Formula & Space group & System & Method & Remark & Core-level Al 2p binding-energy shift (relative to Al on Si's site at charge -1) [eV] \\
\hline
4H-silicon carbide & #186 & F-Al pair (F_C–Al_Si), 4H polytype, charge 0, on the C site with 4 Si at 1.89 Å and the Si site with 4 C at 1.89 to 1.90 Å, atom: Al with 1 F at 1.85 Å and 3 C at 1.93 to 1.95 Å, part of the defect & PBEsol ΔSCF on r²SCAN geometries & such values missed their lab check, which had only other elements & 1.38 \\